orthorhombic Y$_{2}$Zn$_{2}$Ga (space group Cmmm, orthorhombic) by r²SCAN => EFG V$_{zz}$ (Y) 3.18 ×10²¹ V/m², quadrupole asymmetry parameter for yttrium 0.71, EFG V$_{zz}$ (Zn) 5.18 ×10²¹ V/m², quadrupole asymmetry parameter for zinc 0.80, Zn quadrupolar coupling constant C$_{Q}$ (absolute value) 15.3 MHz, highest Zn NQR frequency 4.18 MHz
tetragonal tin disulfide (SnS$_{2}$) (space group I$\bar{4}$2d, tetragonal) by r²SCAN+rVV10 => bulk modulus K 19 GPa [measured: SnS2 (berndtite, P-3m1): bulk modulus 29 GPa (single crystal, isothermal, linear P-V fit to 5 GPa, static compression)]
tetragonal Tl$_{2}$MnSnTe$_{4}$ (space group I$\bar{4}$2m, tetragonal) by r²SCAN+rVV10 => electron effective mass for density of states calculations 0.65 m_e, effective DOS N$_{c}$ (T = 300 K) 1.3e+19 cm⁻³, gap to the next-higher conduction band in the same spin channel 0.14 eV, effective mass of a hole (m*$_{h}$) 0.54 m_e, valence band DOS mass 0.65 m_e, N$_{V}$ (300 K) 1.3e+19 cm⁻³
monoclinic silicon tetrachloride (SiCl$_{4}$) (space group P2$_{1}$/c, monoclinic) by r²SCAN+rVV10 => splitting of the top two valence bands 0.00 eV
monoclinic manganese(II) metaphosphate (MnP$_{2}$O$_{6}$) (space group C2/c, monoclinic) by r²SCAN+U => N$_{V}$ (300 K) 8.7e+20 cm⁻³, splitting between the top valence band and the next same-spin band 0.05 eV, absolute VBM↑–VBM↓ separation 0.06 eV
monoclinic Sr$_{3}$BiAlO$_{6}$ (space group P2$_{1}$/c, monoclinic) by r²SCAN+SOC => SOC-induced valence-band spin splitting 0.00 meV, valence-band spin-splitting coefficient α 0.00 eV Å, spin splitting of the conduction band 0.00 meV, SOC-induced spin-splitting parameter α (conduction band) 0.00 eV Å
Rh4Zn2GaSn (space group P4/mmm) by r²SCAN => imaginary part of the interband dielectric function at 3 eV 12, imaginary part of the interband dielectric function at 5 eV 4.1
tetragonal Cd$_{4}$Te$_{2}$SeS (space group I$\bar{4}$2m, tetragonal) by r²SCAN+SOC => spin-orbit split-off energy 0.57 eV, SOC-induced valence-band spin splitting 0.00 meV, spin splitting of the conduction band 0.00 meV
orthorhombic Ag$_{2}$Cu$_{2}$F$_{5}$ (space group Imma, orthorhombic) by r²SCAN+U => largest spin magnetic moment in an atom-centered sphere 0.80 Bohr magnetons, avg. spin splitting (VBM − 1 eV to VBM) 0.003 eV, average spin splitting in the lowest 1 eV of unoccupied states 0.006 eV, stabilization energy of the best altermagnetic state over the best competing magnetic state -0.1 meV per magnetic atom
CrTiTe4 (space group C2/m) by r²SCAN+rVV10 => C$_{46}$ -8.5 GPa
rhombohedral Sc$_{8}$SiTe$_{4}$Se$_{3}$ (space group R$\bar{3}$m, rhombohedral) by r²SCAN => wavelength of the dip in R(λ) 460 nm, reflectivity at the dip wavelength 26 %
MgNiIn2 (space group Cmcm) by r²SCAN => C$_{11}$ 94.8 GPa, C$_{12}$ 62.4 GPa, C$_{13}$ 67.3 GPa, C$_{22}$ 118 GPa, C$_{23}$ 56.3 GPa, C$_{33}$ 114 GPa